TaCl* decomposition into Ta* and Cl* on the Al-terminated (110) surface of Al3Ta precovered with 8.6 C atoms per nm², surface cell area 1.4 nm² by rev-vdW-DF2 (remark: this method missed its lab check on clean surfaces' barriers; the layer has a lower arrangement that the search missed; the saddle has no imaginary mode on a rigid slab; the surface itself rearranges; may include a further rebuilding of the surface) -> transition-state energy relative to that on the clean surface, both referenced to the gas phase -2.72 eV
reaction NiCp(NO)(g) + Al(CH3)3(g) → NiAl(s) + CpH(g) + CO(g) + 1/2 N2(g) + 2 CH4(g) by rev-vdW-DF2 (remark: this method missed its lab check, putting depositions too far uphill) -> electronic reaction energy ΔE_r -2.92 eV, reaction free energy at 200 °C with each gas at 1 bar -4.36 eV, reaction free energy at 300 °C with each gas at 1 bar -4.64 eV, reaction free energy at 400 °C with each gas at 1 bar -4.92 eV
amorphous Si3N4 surface terminated with 4.3 NH2 and 4.3 NH per nm², etch step (*N)2SiF2 + HF(g) → (*N)SiF3 + *NH (HF breaking the Si-N back bond; once the site has reacted with 1 HF), fourfold-coordinated Si, initially 1.59/1.60 Å from its F neighbors and 1.72/1.73 Å from its N neighbors, 1.72 Å bond dissociates, 1.16 nm² simulation cell by HSE06-D3(BJ)//r2SCAN+rVV10 (remark: not checked against measurements; one patch of a glass that a learned potential made; one site of one small amorphous model; the surface is metastable, as it has a lower form) -> pre-reaction adsorption energy (negative = favorable) -0.76 eV, reaction energy at the most favourable site found (product relative to separated reactants) -1.39 eV
MoSi2 (molybdenum silicide) [I4/mmm], (001) cleavage through a layer of substitutional C on Si sites, C11b structure, 2.44 C per nm² or 1 per 4 primitive cells of the plane, charge-neutral cell, cleaved between atomic planes 1.33 Å apart, Si-terminated on both sides by PBEsol on rescaled r2SCAN geometries (remark: not checked against measurements) -> change in rigid work of separation per C atom relative to the pure crystal -1.80 eV, peak cohesive stress in unrelaxed cleavage, approximated by the stress at r2SCAN's peak-stress opening 32.3 GPa, peak traction change Δσ_max/σ_max,0 relative to the pure crystal (estimated at the r²SCAN peak opening) -10.0 %